Computed values

CCSD(T)//ωB97X-D3(BJ) gives the gas-phase dissociative ionization e⁻ + c-Si5H10 → H9Si5⁺ (SMILES [SiH]1[SiH2][SiH2][SiH2][SiH2]1) + H + 2 e⁻ (parent molecule: cyclopentasilane) (remark: not checked against measurements) a thermochemical onset at 0 K of 10.41 eV.

r²SCAN+rVV10 gives (1,3-cyclohexadiene)(p-cymene)ruthenium adsorbed on amorphous SiO2 with 4.1×10¹⁴ OH/cm² (1.45 nm² periodic slab model) (remark: one patch of a glass that a learned potential made; the slab has a lower form) a minimum Ru(molecule)–H(surface) distance of 2.72 Å, a maximum Ru-C bond elongation upon adsorption of 3 % and a sum of the Bader net atomic charges over the adsorbed molecule of 0.10 e.

B2GP-PLYP-D3(BJ)//ωB97X-D3(BJ) predicts that the gas-phase dissociation SiF(NMe2)3 → Si(NMe2)3 + F (remark: not checked against measurements) has a dissociation energy at 0 K of 6.96 eV.

LAK on r²SCAN geometries predicts that an O atom (bonded to 3 Ga; to 1 In and 2 Ga without the defect; 2.43 Å from the defect) at interstitial H (charge -1; as H on metal; nearest metals Ga at 1.7 Å, In at 2.0 Å, Ga at 3.1 Å, Ga at 3.2 Å and Ga at 3.2 Å) in amorphous In-Ga-O with In:Ga = 1:5 (remark: such values missed their lab check; a learned potential made the glass; usually not the lowest form at this charge; includes a lasting rearrangement of the glass) has a ¹⁷O quadrupole coupling constant (C_Q) of 4.52 MHz.

ωB97M-V/C-PCM//B3LYP-D4 predicts that the aqueous cleavage of the Si-Cl bond of Si(SiH3)3-Cl (a cluster model of silicon after a halogen's etch) by F⁻ (4 further explicit waters, etchant at 1 mol/L, associative path) (remark: this method missed its lab check; rough, as its top isn't a saddle) has a Gibbs free energy barrier at 25 °C (largest rise from the reactants or any preceding minimum) of 33.4 kJ/mol and a common logarithm of the transition-state theory (TST) rate per bond per second in 1 molar etchant at 25 °C of 6.9.

DD-PBE0 predicts that interstitial H in amorphous In-Ga-Zn oxide (In:Ga:Zn = 1:1:4) (156-atom sample no. 4, Fermi level at the conduction band minimum, against ½H2) (remark: a learned potential made the glass; not checked against measurements; includes a lasting rearrangement of the glass) has a defect formation energy at the lowest-energy site (q = -1, OH beside two trapped electrons) of -1.28 eV.

PBE0-D3(BJ)//ωB97X-D3(BJ) predicts that the reaction PtOBr(g) → PtBr(g) + O(g) (remark: not checked against measurements; a ground state's spin is unsure) has a dissociation energy at 0 K of 3.88 eV.

harmonic transition-state theory on RPBE//rev-vdW-DF2 gives the reaction Mo((CH3)3CN)2(N(CH3)2)2* + O* → Mo((CH3)3CN)2(CH3NCH2)(N(CH3)2)* + OH* on Mo(110) a log10 of the site-normalized forward rate constant in s⁻¹ at unit coverages, 200 °C of -2.3, a log10 of the site-normalized forward rate constant in s⁻¹ at unit coverages, 300 °C of 0.4, a log10 of the site-normalized forward rate constant in s⁻¹ at unit coverages, 400 °C of 2.2 and a log10 of the backward rate constant in site⁻¹ s⁻¹ at 300 °C and unit coverages of -0.9.

HSE06 predicts that a Na dopant on a Si site in zincblende Ge0.5Si0.5 [F-43m] (remark: not converged with the cell's size) has a (+/0) CTL above the VBM of 0.35 eV, a (+/0) CTL below the CBM of 0.74 eV, a (0/2-) CTL above the VBM of 0.74 eV and a (0/2-) CTL below the CBM of 0.35 eV.

ωB97M-V//PBE0-D3(BJ) predicts that the gas-phase reaction Sb(iBu)Cl2 → SbCl2 + iBu has a bond dissociation enthalpy, ΔH_298 of 239.1 kJ/mol, a Gibbs free energy of reaction at 298 K and 1 bar of 183 kJ/mol, a Gibbs free energy of reaction at 500 K and 1 bar of 143 kJ/mol and a Gibbs free energy of reaction at 700 K and 1 bar of 102 kJ/mol.

DD-PBE0 on r²SCAN geometries gives an extra aluminum atom in fluorosilicate glass (SiOF) with F content of 7% (charge state 0, ground-state site in each structural model, averaged over models) (remark: not checked against measurements; the glass is a bond-switching model) an incorporation energy relative to an isolated Al atom of -1.11 eV.

rev-vdW-DF2 with HSE06 band edges gives interstitial Li in alpha-silicon nitride (chemical potentials referenced to the elemental phases) (remark: a lower state may be missing; not checked against measurements) a formation energy with the Fermi level at midgap of -0.53 eV and a favored charge state for the Fermi level at the gap center of 1 e.